tetragonal LaPd$_{2}$Zn$_{2}$ (space group I4/mmm); r²SCAN; interband ε2 (0.5 eV): 61; interband ε2 (0.75 eV): 53; interband ε2 (1 eV): 34; interband ε2 (1.25 eV): 23; interband ε2 (1.5 eV): 16; interband ε2 (2 eV): 9.7
cubic ZnIn$_{7}$ (space group Fm$\bar{3}$m); r²SCAN; interband ε2 (0.5 eV): 118; interband ε2 (0.75 eV): 57; interband ε2 (1 eV): 37; interband ε2 (1.25 eV): 39; interband ε2 (1.5 eV): 37; interband ε2 (2 eV): 14
tetragonal BaIn$_{2}$Al$_{2}$ (space group P4/nmm); r²SCAN; interband ε2 (0.5 eV): 29; interband ε2 (0.75 eV): 27; interband ε2 (1 eV): 20; interband ε2 (1.25 eV): 23; interband ε2 (1.5 eV): 25; interband ε2 (2 eV): 30
monoclinic Sr$_{2}$AgSi$_{2}$ (space group C2/m); r²SCAN; interband ε2 (0.5 eV): 11; interband ε2 (0.75 eV): 6.8; interband ε2 (1 eV): 15; interband ε2 (1.25 eV): 13; interband ε2 (1.5 eV): 12; interband ε2 (2 eV): 10
tetragonal Y$_{2}$Pd$_{3}$CuSn$_{4}$ (space group P$\bar{4}$m2); r²SCAN; interband ε2 (3 eV): 11; interband ε2 (5 eV): 7.6
RhTe (space group P21/c); r²SCAN; interband ε2 (0.5 eV): 28; interband ε2 (0.75 eV): 30; interband ε2 (1 eV): 31; interband ε2 (1.25 eV): 31; interband ε2 (1.5 eV): 27; interband ε2 (2 eV): 22
tetragonal SrCu$_{4}$Al$_{2}$ (space group I4/mcm); r²SCAN; interband ε2 (0.5 eV): 78; interband ε2 (0.75 eV): 43; interband ε2 (1 eV): 29; interband ε2 (1.25 eV): 16; interband ε2 (1.5 eV): 11; interband ε2 (2 eV): 8.1
cubic PdPtCu$_{4}$ (space group F$\bar{4}$3m); r²SCAN; interband ε2 (3 eV): 11; interband ε2 (5 eV): 3.9
RhPtBi2 (space group P-3m1); r²SCAN; interband ε2 (3 eV): 13; interband ε2 (5 eV): 6.6
HfPd5Al (space group P4/mmm); r²SCAN; interband ε2 (0.5 eV): 2.7; interband ε2 (0.75 eV): 7.4; interband ε2 (1 eV): 8.6; interband ε2 (1.25 eV): 8.4; interband ε2 (1.5 eV): 14; interband ε2 (2 eV): 30
orthorhombic Mg$_{5}$Rh$_{2}$ (space group Ibam); r²SCAN; interband ε2 (3 eV): 11; interband ε2 (5 eV): 2.6
WRu5 (space group Amm2); r²SCAN; interband ε2 (0.5 eV): 140; interband ε2 (0.75 eV): 66; interband ε2 (1 eV): 46; interband ε2 (1.25 eV): 42; interband ε2 (1.5 eV): 40; interband ε2 (2 eV): 45
iridium (Ir); r²SCAN; interband ε2 (0.5 eV): 47; interband ε2 (0.75 eV): 51; interband ε2 (1 eV): 42; interband ε2 (1.25 eV): 37; interband ε2 (1.5 eV): 33; interband ε2 (2 eV): 34
orthorhombic BaSrInSn (space group Amm2); r²SCAN; interband ε2 (3 eV): 9.8; interband ε2 (5 eV): 5.2
orthorhombic Cu$_{2}$Zn$_{3}$ (space group Fdd2); r²SCAN; interband ε2 (0.5 eV): 61; interband ε2 (0.75 eV): 64; interband ε2 (1 eV): 48; interband ε2 (1.25 eV): 36; interband ε2 (1.5 eV): 34; interband ε2 (2 eV): 28
tetragonal NiCu$_{4}$Zn$_{4}$ (space group I4/mmm); r²SCAN; interband ε2 (3 eV): 9.8; interband ε2 (5 eV): 6.3